* Cu (#225), (100) cleavage with Sc replacing Cu atoms at the fracture plane, 3.92 Sc per nm² or 1 per 4 primitive cells of the plane, neutral cell, cut between atomic planes 1.79 Å apart: RPBE on rescaled r²SCAN geometries (remark: the same calculation in r2SCAN missed its lab check) change in relaxed work of separation per Sc atom (bulk-to-surface segregation energy, negative if embrittling) -0.28 eV, relative shift of the relaxed separation work from the pure-crystal value -6.6 %